{"formula": "LiCd2InTe4", "sg": "I-42m", "case": "Si substituting for In, 1 in 4", "xc": "DFT-HSE06", "remark": "doubtful", "total spin magnetic moment of the cell [μB]": 0.500, "maximum site-projected spin moment [μB]": 0.083}
{"formula": "triclinic K2Sb2SeTe3", "sg": "No. 1", "case": "Bi substitutional on Te (site 2 of 3), substituted fraction x = 1/12", "xc": "DFT (LDA)", "total spin magnetic moment of the cell [μB]": 0.998, "maximum site-projected spin moment [μB]": 0.387}
{"formula": "CrIr3", "sg": "P63/mmc", "case": "neutral Cr vacancy, 24-atom cell", "xc": "r²SCAN-L", "remark": "doubtful", "total spin magnetic moment of the cell [μB]": 1.52}
{"formula": "cubic MgCo", "sg": "No. 227", "case": "neutral Co-on-Mg antisite defect, 24-atom supercell", "xc": "TM", "total spin magnetic moment of the cell [μB]": 19.49, "maximum site-projected spin moment [μB]": 1.842}